Task: estimate the PBEsol result for InGa5P3As3 (space group Cm) (-0.75% biaxial strain in the (001) plane).
Answer: CBM effective mass 0.09 m_0

Q: What does LDA give for PbBi2HfO6 (space group R3) (remark: doubtful)?
A: The CBM effective mass is 0.81 m_0.

Task: estimate the PBEsol result for ordered In0.2Ga0.4Al0.4P (space group R3m) (biaxial ε_∥ = -1.5%, (11-20) plane).
Answer: CBM effective mass 0.36 m_0

Task: estimate the LDA result for Ga3AlIn2N6 (space group P31m).
Answer: CBM effective mass 0.15 m_0

Q: What does LAK give for YLuSi2O7 (space group C2) (under uniaxial strain of +2% in the [001] direction)?
A: The CBM effective mass is 0.50 m_0.

Task: estimate the r²SCAN result for Pb2HfTiO6 (space group I4mm) (+2% biaxial strain in the (100) plane, other dimensions held) (remark: doubtful).
Answer: CBM effective mass 0.74 m_0

Task: estimate the PBEsol result for ordered Ge0.25Si0.75O2 (space group P2/m) ((010) in-plane biaxial strain of +2%, no out-of-plane cell relaxation).
Answer: CBM effective mass 0.42 m_0

Q: What does PBE give for RbAlO2 (space group Fd-3m) ((110) in-plane biaxial strain of +3%, no out-of-plane cell relaxation)?
A: The CBM effective mass is 0.39 m_0.

Q: What does PBEsol give for ordered K2Zn0.5Hg0.5Cl4 (space group Pm)?
A: The CBM effective mass is 0.76 m_0.

Task: estimate the PBEsol result for ScPb2NbO6 (space group Pmm2) (biaxial ε_∥ = -1%, (010) plane) (remark: doubtful).
Answer: CBM effective mass 0.78 m_0

Q: What does r²SCAN give for half-Heusler TiCoSb (space group F-43m) (at 6 GPa)?
A: The CBM effective mass is 1.96 m_0.

Task: estimate the GLLB-SC result for ScGaO3 (space group R3c) (under uniaxial strain of -1% in the [0001] direction).
Answer: CBM effective mass 0.50 m_0

Q: What does PBE give for ordered Sn0.5Ge0.5N (space group Ima2) (biaxial ε_∥ = +1.5%, (010) plane)?
A: The CBM effective mass is 0.28 m_0.

Task: estimate the PBEsol result for Zn4HfSiO8 (space group I-4).
Answer: CBM effective mass 0.33 m_0

Task: estimate the r²SCAN result for ordered Ba0.5Ca0.5HfO3 (space group P4/mmm).
Answer: CBM effective mass 0.50 m_0

Task: estimate the revPBE+D3(BJ) result for ordered CdSe0.8Te0.2 (space group I-4m2).
Answer: CBM effective mass 0.06 m_0